{"compound": "bare W(110)", "system": "tetrakis(dimethylamido)hafnium adsorbed on a full inhibitor layer of butanoic acid (bound by nPrCOOH → C4H7O* + O* + ½ H2; 4.0 per nm²), less one molecule per cell,, 1.48 nm² cell", "method": "r2SCAN+rVV10", "shortest distance from the molecule's H to the surface's W [Å]": 2.91, "height of the precursor's Hf above the undisturbed layer's top heavy atom [Å]": 0.5, "net Bader charge of the adsorbed molecule [e]": 0.05}